1. Pt2GeSi (P4mm), (110) surface, 9.8 Å film: MACE-MPA-0 (machine-learned potential) surface energy γ 0.70 J m⁻²
2. arsenopyrite-type CoSb2, (001) surface plane, slab thickness = 8.6 Å: r2SCAN (remark: doubtful: it includes the strain energy of another functional's geometry) surface energy γ 0.93 J m⁻²
3. hcp Ir (P63/mmc), (10-10) surface, 9.4 Å film: PBEsol surface energy γ 2.63 J m⁻²
4. Ta2O5 (Cmmm), (010) surface plane, slab thickness = 6.5 Å: r2SCAN surface energy γ 0.82 J m⁻²
5. wurtzite MgTe, (10-10) surface plane, slab thickness = 7.9 Å: SCAN (remark: doubtful: it includes the strain energy of another functional's geometry) surface energy γ 0.35 J m⁻²
6. ordered HgS0.5Te0.5 (R3m), (11-20) surface plane, slab thickness = 4.3 Å: PET-MAD-S 1.6 (machine-learned potential) surface energy γ 0.13 J m⁻²
7. NbTiN2 (P3m1), (11-20) surface plane, slab thickness = 8.0 Å: r2SCAN (remark: doubtful: it includes the strain energy of another functional's geometry) surface energy γ 1.34 J m⁻²
8. Li5NCl2 (R-3m), (11-20) surface, 9.0 Å film: r2SCAN+D3(BJ) surface energy γ 0.73 J m⁻²
9. trigonal SrGe2, (11-20) surface plane, slab thickness = 12.5 Å: WC (remark: doubtful: it includes the strain energy of another functional's geometry) surface energy γ 0.74 J m⁻²
10. ordered Cd0.5Zn0.5Te (R3m), (11-20) surface plane, slab thickness = 6.8 Å: PBE surface energy γ 0.22 J m⁻²
11. Zr4AgCu (C2/m), (100) surface plane, slab thickness = 11.4 Å: PBEsol surface energy γ 2.36 J m⁻²
12. TaPO5 (P4/nmm), (100) surface plane, slab thickness = 12.9 Å: vdW-DF-cx (remark: doubtful: it includes the strain energy of another functional's geometry) surface energy γ 1.52 J m⁻²
13. RhAl3 (Pm-3m), (111) surface, 8.9 Å film: PBEsol surface energy γ 0.84 J m⁻²
14. ThReB4 (Cmmm), (010) surface plane, slab thickness = 9.5 Å: r2SCAN surface energy γ 2.38 J m⁻²
15. Sn2CGe (R3m), (11-20) surface plane, slab thickness = 7.8 Å: MACE-MPA-0 (machine-learned potential) surface energy γ 0.58 J m⁻²
16. ZrVP (Pnma), (001) surface plane, slab thickness = 3.9 Å: PBEsol surface energy γ 2.51 J m⁻²
17. wurtzite CdTe (P63mc), (11-20) surface plane, slab thickness = 9.2 Å: revPBE+D3(BJ) (remark: doubtful: it includes the strain energy of another functional's geometry) surface energy γ 0.40 J m⁻²
18. NiCoS2 (P-3m1), (10-10) surface plane, slab thickness = 8.7 Å: PBEsol surface energy γ 0.68 J m⁻²
19. GaAl5 (C2/m), (100) surface plane, slab thickness = 18.1 Å: r2SCAN (remark: doubtful: it includes the strain energy of another functional's geometry) surface energy γ 1.07 J m⁻²
20. gray As, (11-20) surface plane, slab thickness = 17.1 Å: PET-OMAD-S (machine-learned potential) surface energy γ 0.64 J m⁻²
21. FeCo (P-6m2), (11-20) surface plane, slab thickness = 8.5 Å: SevenNet-l3i5 (machine-learned potential) surface energy γ 3.06 J m⁻²
22. VCoSi (F-43m), (110) surface plane, slab thickness = 11.5 Å: PET-OMat-S (machine-learned potential) surface energy γ 2.51 J m⁻²
23. beta-Zr2N2S, (11-20) surface plane, slab thickness = 3.6 Å: LDA surface energy γ 1.66 J m⁻²
24. ScCu2InO4 (C2/m), (010) surface, 8.1 Å film: PBEsol surface energy γ 1.03 J m⁻²